DFT results

Calculations on CuAlS2, doped with 10^18.8 cm⁻³ Na, grown at 650 °C with anion share 1 and copper share 1 with VASP (PBEsol with hybrid band edges) yield an acceptor level above the valence band maximum of 0.215 eV, a log10 of the compensating charge density in e/cm³ of 17.63 and a dopant supersaturation of -0.0524 eV.